Computed values

At the r²SCAN+rVV10 shifted to the HSE06 gap level, In<sub>2</sub>Rb<sub>4</sub>S<sub>5</sub> [P-1] shows a direct optical absorption onset E<sub>onset</sub> at 1 μm⁻¹ of 3.39 eV, a calculated E<sub>onset</sub> − E<sub>g</sub> of 0.23 eV, a direct optical absorption onset E<sub>onset</sub> at 10 μm⁻¹ of 4.11 eV, a linear absorption coefficient (direct transitions, 589 nm) of 0.00 per μm and an ideal solar cell efficiency for a 0.5 μm thick absorber with direct absorption only of 2.1 %.
According to r²SCAN+rVV10 shifted to the HSE06 gap, RbZnIBr2 [P21/m] has a direct optical absorption onset E<sub>onset</sub> at 1 μm⁻¹ of 4.71 eV, a calculated E<sub>onset</sub> − E<sub>g</sub> of 0.03 eV, a direct optical absorption onset E<sub>onset</sub> at 10 μm⁻¹ of 5.22 eV, a linear absorption coefficient (direct transitions, 589 nm) of 0.00 per μm and an ideal solar cell efficiency for a 0.5 μm thick absorber with direct absorption only of 0.0 %.
According to r²SCAN+rVV10 shifted to the HSE06 gap, KTl2NpBr6 [P21/c] has a direct optical absorption onset E<sub>onset</sub> at 1 μm⁻¹ of 4.52 eV, a calculated E<sub>onset</sub> − E<sub>g</sub> of 0.82 eV, a direct optical absorption onset E<sub>onset</sub> at 10 μm⁻¹ of 4.90 eV, a linear absorption coefficient (direct transitions, 589 nm) of 0.00 per μm and an ideal solar cell efficiency for a 0.5 μm thick absorber with direct absorption only of 0.1 %.
At the r²SCAN+rVV10 shifted to the HSE06 gap level, C14H18O4 [P21] shows a direct optical absorption onset E<sub>onset</sub> at 1 μm⁻¹ of 4.48 eV, a calculated E<sub>onset</sub> − E<sub>g</sub> of 0.11 eV, a direct optical absorption onset E<sub>onset</sub> at 10 μm⁻¹ of 5.45 eV, a linear absorption coefficient (direct transitions, 589 nm) of 0.00 per μm and an ideal solar cell efficiency for a 0.5 μm thick absorber with direct absorption only of 0.0 %.
According to r²SCAN shifted to the HSE06 gap, CmBO3 [Pnma] has a direct optical absorption onset E<sub>onset</sub> at 1 μm⁻¹ of 6.00 eV, a calculated E<sub>onset</sub> − E<sub>g</sub> of 0.26 eV, a direct optical absorption onset E<sub>onset</sub> at 10 μm⁻¹ of 6.79 eV, a linear absorption coefficient (direct transitions, 589 nm) of 0.00 per μm and an ideal solar cell efficiency for a 0.5 μm thick absorber with direct absorption only of 0.0 %.
According to r²SCAN+rVV10 shifted to the HSE06 gap, (NH4)2Cd3(SO4)3(OH)2·2H2O [Cmc21] has a direct optical absorption onset E<sub>onset</sub> at 1 μm⁻¹ of 5.79 eV, a calculated E<sub>onset</sub> − E<sub>g</sub> of 0.36 eV, a direct optical absorption onset E<sub>onset</sub> at 10 μm⁻¹ of 7.56 eV, a linear absorption coefficient (direct transitions, 589 nm) of 0.00 per μm and an ideal solar cell efficiency for a 0.5 μm thick absorber with direct absorption only of 0.0 %.
At the r²SCAN+U shifted to the HSE06 gap level, MgFeScO4 [Imma] shows a direct optical absorption onset E<sub>onset</sub> at 1 μm⁻¹ of 4.38 eV, a calculated E<sub>onset</sub> − E<sub>g</sub> of 0.14 eV, a direct optical absorption onset E<sub>onset</sub> at 10 μm⁻¹ of 4.65 eV, a linear absorption coefficient (direct transitions, 589 nm) of 0.00 per μm and an ideal solar cell efficiency for a 0.5 μm thick absorber with direct absorption only of 0.0 %.
At the r²SCAN shifted to the HSE06 gap level, HoKS<sub>4</sub>Si [P2<sub>1</sub>] (remark: 4f levels left out) shows a direct optical absorption onset E<sub>onset</sub> at 1 μm⁻¹ of 4.16 eV, a calculated E<sub>onset</sub> − E<sub>g</sub> of 0.26 eV, a direct optical absorption onset E<sub>onset</sub> at 10 μm⁻¹ of 4.59 eV, a linear absorption coefficient (direct transitions, 589 nm) of 0.00 per μm and an ideal solar cell efficiency for a 0.5 μm thick absorber with direct absorption only of 0.0 %.
According to r²SCAN+rVV10 shifted to the HSE06 gap, As<sub>2</sub>F<sub>14</sub>H<sub>2</sub>Hg [P-1] has a direct optical absorption onset E<sub>onset</sub> at 1 μm⁻¹ of 6.49 eV, a calculated E<sub>onset</sub> − E<sub>g</sub> of 0.47 eV, a direct optical absorption onset E<sub>onset</sub> at 10 μm⁻¹ of 6.90 eV, a linear absorption coefficient (direct transitions, 589 nm) of 0.00 per μm and an ideal solar cell efficiency for a 0.5 μm thick absorber with direct absorption only of 0.0 %.
According to r²SCAN+U shifted to the HSE06 gap, B<sub>2</sub>CoGeO<sub>6</sub> [R-3] has a direct optical absorption onset E<sub>onset</sub> at 1 μm⁻¹ of 5.18 eV, a calculated E<sub>onset</sub> − E<sub>g</sub> of 0.22 eV, a direct optical absorption onset E<sub>onset</sub> at 10 μm⁻¹ of 6.06 eV, a linear absorption coefficient (direct transitions, 589 nm) of 0.00 per μm and an ideal solar cell efficiency for a 0.5 μm thick absorber with direct absorption only of 0.0 %.
At the r²SCAN+rVV10 shifted to the HSE06 gap level, C4H6AgN3 [I-42d] shows a direct optical absorption onset E<sub>onset</sub> at 1 μm⁻¹ of 4.60 eV, a calculated E<sub>onset</sub> − E<sub>g</sub> of 0.33 eV, a direct optical absorption onset E<sub>onset</sub> at 10 μm⁻¹ of 4.79 eV, a linear absorption coefficient (direct transitions, 589 nm) of 0.00 per μm and an ideal solar cell efficiency for a 0.5 μm thick absorber with direct absorption only of 0.0 %.
At the r²SCAN shifted to the HSE06 gap level, CdF<sub>6</sub>Pt [R-3] shows a direct optical absorption onset E<sub>onset</sub> at 1 μm⁻¹ of 4.68 eV, a calculated E<sub>onset</sub> − E<sub>g</sub> of 0.23 eV, a direct optical absorption onset E<sub>onset</sub> at 10 μm⁻¹ of 4.92 eV, a linear absorption coefficient (direct transitions, 589 nm) of 0.00 per μm and an ideal solar cell efficiency for a 0.5 μm thick absorber with direct absorption only of 0.0 %.
According to r²SCAN shifted to the HSE06 gap, BaC<sub>2</sub>O<sub>4</sub> [P-1] has a direct optical absorption onset E<sub>onset</sub> at 1 μm⁻¹ of 5.23 eV, a calculated E<sub>onset</sub> − E<sub>g</sub> of 0.31 eV, a direct optical absorption onset E<sub>onset</sub> at 10 μm⁻¹ of 6.23 eV, a linear absorption coefficient (direct transitions, 589 nm) of 0.00 per μm and an ideal solar cell efficiency for a 0.5 μm thick absorber with direct absorption only of 0.0 %.
According to r²SCAN+U shifted to the HSE06 gap, O<sub>7</sub>P<sub>2</sub>RbTi [P2<sub>1</sub>/c] has a direct optical absorption onset E<sub>onset</sub> at 1 μm⁻¹ of 4.99 eV, a calculated E<sub>onset</sub> − E<sub>g</sub> of 1.88 eV, a direct optical absorption onset E<sub>onset</sub> at 10 μm⁻¹ of 6.08 eV, a linear absorption coefficient (direct transitions, 589 nm) of 0.00 per μm and an ideal solar cell efficiency for a 0.5 μm thick absorber with direct absorption only of 0.8 %.
According to r²SCAN shifted to the HSE06 gap, AgScO2 [P63/mmc] has a direct optical absorption onset E<sub>onset</sub> at 1 μm⁻¹ of 4.47 eV, a calculated E<sub>onset</sub> − E<sub>g</sub> of 0.92 eV, a direct optical absorption onset E<sub>onset</sub> at 10 μm⁻¹ of 4.52 eV, a linear absorption coefficient (direct transitions, 589 nm) of 0.00 per μm and an ideal solar cell efficiency for a 0.5 μm thick absorber with direct absorption only of 0.0 %.
According to r²SCAN shifted to the HSE06 gap, Na<sub>3</sub>PaS<sub>4</sub> [P2/c] has a direct optical absorption onset E<sub>onset</sub> at 1 μm⁻¹ of 3.02 eV, a calculated E<sub>onset</sub> − E<sub>g</sub> of 0.02 eV, a direct optical absorption onset E<sub>onset</sub> at 10 μm⁻¹ of 3.17 eV, a linear absorption coefficient (direct transitions, 589 nm) of 0.00 per μm and an ideal solar cell efficiency for a 0.5 μm thick absorber with direct absorption only of 4.2 %.
According to r²SCAN shifted to the HSE06 gap, K2Mg2Si2O7 [P-31m] has a direct optical absorption onset E<sub>onset</sub> at 1 μm⁻¹ of 7.19 eV, a calculated E<sub>onset</sub> − E<sub>g</sub> of 0.13 eV, a direct optical absorption onset E<sub>onset</sub> at 10 μm⁻¹ of 8.36 eV, a linear absorption coefficient (direct transitions, 589 nm) of 0.00 per μm and an ideal solar cell efficiency for a 0.5 μm thick absorber with direct absorption only of 0.0 %.
At the r²SCAN+rVV10 shifted to the HSE06 gap level, Rb4AuI2Cl [P2/m] shows a direct optical absorption onset E<sub>onset</sub> at 1 μm⁻¹ of 3.96 eV, a calculated E<sub>onset</sub> − E<sub>g</sub> of 0.01 eV, a direct optical absorption onset E<sub>onset</sub> at 10 μm⁻¹ of 4.15 eV, a linear absorption coefficient (direct transitions, 589 nm) of 0.00 per μm and an ideal solar cell efficiency for a 0.5 μm thick absorber with direct absorption only of 0.0 %.
At the r²SCAN shifted to the HSE06 gap level, FSSr [Cmce] shows a direct optical absorption onset E<sub>onset</sub> at 1 μm⁻¹ of 3.56 eV, a calculated E<sub>onset</sub> − E<sub>g</sub> of 0.84 eV, a direct optical absorption onset E<sub>onset</sub> at 10 μm⁻¹ of 5.68 eV, a linear absorption coefficient (direct transitions, 589 nm) of 0.00 per μm and an ideal solar cell efficiency for a 0.5 μm thick absorber with direct absorption only of 0.9 %.
According to r²SCAN+rVV10 shifted to the HSE06 gap, C<sub>9</sub>H<sub>16</sub>O<sub>5</sub>S [P2<sub>1</sub>] has a direct optical absorption onset E<sub>onset</sub> at 1 μm⁻¹ of 6.28 eV, a calculated E<sub>onset</sub> − E<sub>g</sub> of 0.04 eV, a direct optical absorption onset E<sub>onset</sub> at 10 μm⁻¹ of 7.59 eV, a linear absorption coefficient (direct transitions, 589 nm) of 0.00 per μm and an ideal solar cell efficiency for a 0.5 μm thick absorber with direct absorption only of 0.0 %.
At the r²SCAN shifted to the HSE06 gap level, rutile HfO2 [P42/mnm] shows a direct optical absorption onset E<sub>onset</sub> at 1 μm⁻¹ of 6.25 eV, a calculated E<sub>onset</sub> − E<sub>g</sub> of 0.61 eV, a direct optical absorption onset E<sub>onset</sub> at 10 μm⁻¹ of 6.70 eV, a linear absorption coefficient (direct transitions, 589 nm) of 0.00 per μm and an ideal solar cell efficiency for a 0.5 μm thick absorber with direct absorption only of 0.0 %.
At the r²SCAN shifted to the HSE06 gap + spin-orbit coupling level, AcBaNpO<sub>6</sub> [P-31c] shows a direct optical absorption onset E<sub>onset</sub> at 1 μm⁻¹ of 2.89 eV, a calculated E<sub>onset</sub> − E<sub>g</sub> of 0.08 eV, a direct optical absorption onset E<sub>onset</sub> at 10 μm⁻¹ of 4.56 eV, a linear absorption coefficient (direct transitions, 589 nm) of 0.00 per μm and an ideal solar cell efficiency for a 0.5 μm thick absorber with direct absorption only of 5.2 %.
At the r²SCAN+U shifted to the HSE06 gap level, Na<sub>6</sub>Co(SO<sub>4</sub>)<sub>4</sub>·4H<sub>2</sub>O [P-1] shows a direct optical absorption onset E<sub>onset</sub> at 1 μm⁻¹ of 5.81 eV, a calculated E<sub>onset</sub> − E<sub>g</sub> of 0.70 eV, a direct optical absorption onset E<sub>onset</sub> at 10 μm⁻¹ of 7.04 eV, a linear absorption coefficient (direct transitions, 589 nm) of 0.00 per μm and an ideal solar cell efficiency for a 0.5 μm thick absorber with direct absorption only of 0.0 %.
According to r²SCAN+rVV10 shifted to the HSE06 gap, HgRb<sub>2</sub>S<sub>4</sub>Ti [Fddd] has a direct optical absorption onset E<sub>onset</sub> at 1 μm⁻¹ of 3.07 eV, a calculated E<sub>onset</sub> − E<sub>g</sub> of 0.04 eV, a direct optical absorption onset E<sub>onset</sub> at 10 μm⁻¹ of 3.60 eV, a linear absorption coefficient (direct transitions, 589 nm) of 0.00 per μm and an ideal solar cell efficiency for a 0.5 μm thick absorber with direct absorption only of 3.6 %.
At the r²SCAN+U shifted to the HSE06 gap level, FeMg<sub>30</sub>MnO<sub>32</sub> [Pmmm] shows a direct optical absorption onset E<sub>onset</sub> at 1 μm⁻¹ of 5.69 eV, a calculated E<sub>onset</sub> − E<sub>g</sub> of 1.86 eV, a direct optical absorption onset E<sub>onset</sub> at 10 μm⁻¹ of 6.39 eV, a linear absorption coefficient (direct transitions, 589 nm) of 0.00 per μm and an ideal solar cell efficiency for a 0.5 μm thick absorber with direct absorption only of 0.0 %.
At the r²SCAN+rVV10 shifted to the HSE06 gap level, Cl<sub>2</sub>F<sub>2</sub>U [C2/m] shows a direct optical absorption onset E<sub>onset</sub> at 1 μm⁻¹ of 3.56 eV, a calculated E<sub>onset</sub> − E<sub>g</sub> of 0.11 eV, a direct optical absorption onset E<sub>onset</sub> at 10 μm⁻¹ of 5.94 eV, a linear absorption coefficient (direct transitions, 589 nm) of 0.00 per μm and an ideal solar cell efficiency for a 0.5 μm thick absorber with direct absorption only of 1.0 %.
According to r²SCAN+U shifted to the HSE06 gap, K3Mg2CoF9 [P-3m1] has a direct optical absorption onset E<sub>onset</sub> at 1 μm⁻¹ of 7.64 eV, a calculated E<sub>onset</sub> − E<sub>g</sub> of 2.55 eV, a direct optical absorption onset E<sub>onset</sub> at 10 μm⁻¹ of 9.13 eV, a linear absorption coefficient (direct transitions, 589 nm) of 0.00 per μm and an ideal solar cell efficiency for a 0.5 μm thick absorber with direct absorption only of 0.0 %.
According to r²SCAN shifted to the HSE06 gap, InS<sub>6</sub>ScY<sub>2</sub> [R3] has a direct optical absorption onset E<sub>onset</sub> at 1 μm⁻¹ of 2.93 eV, a calculated E<sub>onset</sub> − E<sub>g</sub> of 0.29 eV, a direct optical absorption onset E<sub>onset</sub> at 10 μm⁻¹ of 3.15 eV, a linear absorption coefficient (direct transitions, 589 nm) of 0.00 per μm and an ideal solar cell efficiency for a 0.5 μm thick absorber with direct absorption only of 4.7 %.
At the r²SCAN+rVV10 shifted to the HSE06 gap level, C<sub>20</sub>H<sub>24</sub>F<sub>6</sub>N<sub>6</sub>O<sub>2</sub>Si [P-1] shows a direct optical absorption onset E<sub>onset</sub> at 1 μm⁻¹ of 3.72 eV, a calculated E<sub>onset</sub> − E<sub>g</sub> of 0.07 eV, a direct optical absorption onset E<sub>onset</sub> at 10 μm⁻¹ of 3.76 eV, a linear absorption coefficient (direct transitions, 589 nm) of 0.00 per μm and an ideal solar cell efficiency for a 0.5 μm thick absorber with direct absorption only of 0.5 %.
According to r²SCAN+U+rVV10 shifted to the HSE06 gap, fresnoite-type H<sub>8</sub>N<sub>2</sub>O<sub>8</sub>V<sub>3</sub> has a direct optical absorption onset E<sub>onset</sub> at 1 μm⁻¹ of 2.99 eV, a calculated E<sub>onset</sub> − E<sub>g</sub> of 0.04 eV, a direct optical absorption onset E<sub>onset</sub> at 10 μm⁻¹ of 3.09 eV, a linear absorption coefficient (direct transitions, 589 nm) of 0.00 per μm and an ideal solar cell efficiency for a 0.5 μm thick absorber with direct absorption only of 4.6 %.
According to r²SCAN+rVV10 shifted to the HSE06 gap, C<sub>8</sub>H<sub>9</sub>CuF<sub>8</sub>N<sub>4</sub>Sb [P4/nmm] has a direct optical absorption onset E<sub>onset</sub> at 1 μm⁻¹ of 3.86 eV, a calculated E<sub>onset</sub> − E<sub>g</sub> of 0.19 eV, a direct optical absorption onset E<sub>onset</sub> at 10 μm⁻¹ of 3.95 eV, a linear absorption coefficient (direct transitions, 589 nm) of 0.00 per μm and an ideal solar cell efficiency for a 0.5 μm thick absorber with direct absorption only of 0.2 %.
At the r²SCAN shifted to the HSE06 gap level, O<sub>9</sub>Se<sub>3</sub>Sm<sub>2</sub> [P-1] (remark: 4f levels left out) shows a direct optical absorption onset E<sub>onset</sub> at 1 μm⁻¹ of 5.40 eV, a calculated E<sub>onset</sub> − E<sub>g</sub> of 0.10 eV, a direct optical absorption onset E<sub>onset</sub> at 10 μm⁻¹ of 5.66 eV, a linear absorption coefficient (direct transitions, 589 nm) of 0.00 per μm and an ideal solar cell efficiency for a 0.5 μm thick absorber with direct absorption only of 0.0 %.